{"formula": "ZrRhAs", "sg": "P31m", "case": "neutral As-on-Rh antisite, 27-atom cell", "xc": "DFT (PBEsol)", "remark": "doubtful: the average over energy may be far from the value at the Fermi level itself, and can even change the other way", "DOS within ~0.4 eV of E_F [states/eV per atom]": 0.539}
{"formula": "IrPt2", "sg": "P-3m1", "case": "(10-10) surface, 21.5 Å film", "xc": "HSE06 hybrid DFT", "calculated E_g [eV]": 0.00}
{"formula": "Ba2AgZn4Ge3", "sg": "P-4m2", "case": "neutral Zn vacancy defect (site 2 of 3), 40-atom cell, from the pure elements", "xc": "rev-vdW-DF2", "remark": "doubtful: it includes the strain energy of another functional's geometry", "formation energy [eV]": 0.71}
{"formula": "Co7Ni2Cu", "sg": "P3m1", "case": "Mn substitutional on Co (site 5 of 7), 14.3% Mn", "xc": "DFT (PBEsol)", "DOS within ~0.4 eV of E_F [states/eV per atom]": 1.088, "spin polarization near the Fermi level [%]": -34.11, "total magnetization of the cell [μB]": 10.04, "largest atomic spin magnetic moment [μB]": 1.674}